Calculated properties

Compound; Space group; Method; Result
C8H9N3O3; P21; HSE06; "theoretical smallest direct gap 2.65 eV; theoretical SOC-corrected band gap 2.65 eV"
Cs2PdC2; P-3m1; HSE06; "theoretical smallest direct gap 2.60 eV; theoretical SOC-corrected band gap 2.49 eV"
Rb2KReO4; I-4; HSE06; "theoretical smallest direct gap 3.35 eV; theoretical SOC-corrected band gap 3.21 eV; theoretical min. direct gap (incl. SOC) 3.36 eV"
Mg2HfTiN4; P2/m; GW (G₀W₀@r2SCAN); "theoretical smallest direct gap 1.67 eV; quasiparticle weight at the valence band maximum 0.76; CBM quasiparticle weight Z 0.75; theoretical SOC-corrected band gap 1.66 eV; theoretical min. direct gap (incl. SOC) 1.66 eV"
Cu2SrBaSb2; P-3m1, No. 164; HSE06; "theoretical smallest direct gap 0.73 eV; theoretical SOC-corrected band gap 0.00 eV"
monoclinic MoY2O6; -; HSE06; "theoretical smallest direct gap 3.44 eV; theoretical SOC-corrected band gap 3.43 eV"
PdNiLiF6; P4_2nm, No. 102; r2SCAN+U; theoretical smallest direct gap 0.96 eV
Y2Cs2Te3Se; P3m1, No. 156; HSE06; "theoretical smallest direct gap 2.64 eV; theoretical SOC-corrected band gap 1.55 eV; theoretical min. direct gap (incl. SOC) 2.32 eV"
CsBC3ClF9; P2_13, No. 198; HSE06; "theoretical smallest direct gap 8.40 eV; theoretical SOC-corrected band gap 8.37 eV"
PbSnH2Cl8; C2/m; r2SCAN+rVV10; "theoretical smallest direct gap 3.36 eV; theoretical SOC-corrected band gap 3.21 eV"
SnCd3Cl8; R-3m, No. 166; HSE06; "theoretical smallest direct gap 4.26 eV; theoretical SOC-corrected band gap 3.34 eV; theoretical min. direct gap (incl. SOC) 4.25 eV"
In2Mn3Br8; C2/m, No. 12; r2SCAN+U+rVV10; theoretical smallest direct gap 3.24 eV
ZnGe2Br6; C2/c, No. 15; HSE06; "theoretical smallest direct gap 2.95 eV; theoretical SOC-corrected band gap 2.92 eV"
Ca2SiO3Cl2; I4/m; HSE06; "theoretical smallest direct gap 6.84 eV; theoretical SOC-corrected band gap 6.69 eV"
Rb2POF5; I4mm, No. 107; HSE06; "theoretical smallest direct gap 6.70 eV; theoretical SOC-corrected band gap 6.69 eV"
Cr2CaBa2O6; I4/mmm, No. 139; HSE06; theoretical smallest direct gap 2.12 eV
Sr2GdCu2NbO8; I4/mcm; HSE06; theoretical smallest direct gap 3.23 eV
TaAlCa2O6; C2/m, No. 12; HSE06; "theoretical smallest direct gap 5.64 eV; theoretical SOC-corrected band gap 5.48 eV; theoretical min. direct gap (incl. SOC) 5.61 eV"
MnCs3I5; I4/mcm, No. 140; HSE06; "theoretical smallest direct gap 4.17 eV; theoretical SOC-corrected band gap 3.90 eV"
CaBi2S4; Cmcm; HSE06; "theoretical smallest direct gap 1.73 eV; theoretical SOC-corrected band gap 0.77 eV; theoretical min. direct gap (incl. SOC) 0.79 eV"
TaInZn2N4; Pmn2_1, No. 31; HSE06; "theoretical smallest direct gap 3.16 eV; theoretical SOC-corrected band gap 2.95 eV; theoretical min. direct gap (incl. SOC) 3.16 eV"
C14H11CdClN4S; P-1, No. 2; HSE06; "theoretical smallest direct gap 3.02 eV; theoretical SOC-corrected band gap 2.97 eV"
La2O2Te; I4/mmm; GW (G₀W₀@r2SCAN); "theoretical smallest direct gap 3.92 eV; quasiparticle weight at the valence band maximum 0.79; CBM quasiparticle weight Z 0.80; theoretical SOC-corrected band gap 3.18 eV; theoretical min. direct gap (incl. SOC) 3.66 eV"
MnF3·3H2O; P21/c; HSE06; theoretical smallest direct gap 3.42 eV
C12H16O3S; P2_1, No. 4; HSE06; "theoretical smallest direct gap 4.91 eV; theoretical SOC-corrected band gap 4.91 eV"
K2SrU2O7; I4/mmm; r2SCAN+U; "theoretical smallest direct gap 2.49 eV; theoretical SOC-corrected band gap 2.04 eV"
TlBeMnS3; Cmcm; r2SCAN; "theoretical smallest direct gap 0.49 eV; theoretical SOC-corrected band gap 0.40 eV"
Cs3Sc3PaSe8; R-3m; HSE06; theoretical smallest direct gap 1.64 eV
OsSbTe; P2_1/c, No. 14; HSE06; "theoretical smallest direct gap 1.77 eV; theoretical SOC-corrected band gap 1.37 eV; theoretical min. direct gap (incl. SOC) 1.61 eV"
EuFe2Br8; C2/m; HSE06; theoretical smallest direct gap 1.25 eV
CuCl2·2H2O; Pmna, No. 53; HSE06; theoretical smallest direct gap 3.66 eV
ScPdKCl6; P312, No. 149; HSE06; theoretical smallest direct gap 2.71 eV